First-principles data

crystal & symmetry & theory & theoretical VBM–CBM gap [eV] \\
\hline
ZnInMoF6 (zinc indium molybdenum fluoride) & P312, no. 149 & hybrid DFT (HSE06) & 3.9 \\
C2H7N4NaO2 & Pnma, no. 62 & hybrid DFT (HSE06) & 6.4 \\